Calculated properties

freestanding anatase (I41/amd) TiO2 (100) slab with 8 cation layers, double-sided adsorption, 2 H2O per side per (2×1) cell of 72 Å²
functional: r2SCAN+rVV10
remark: not checked against measurements
relative change in interlayer spacing from the bulk value for cation layers 1 and 2 (layer 1 at the surface, mean of the two faces): 0.0 %
relative change in interlayer spacing from the bulk value for cation layers 2 and 3 (layer 1 at the surface, mean of the two faces): 1.9 %
relative change in interlayer spacing from the bulk value for cation layers 3 and 4 (layer 1 at the surface, mean of the two faces): -0.9 %
relative change in interlayer spacing from the bulk value for cation layers 4 and 5 (layer 1 at the surface, mean of the two faces): 1.4 %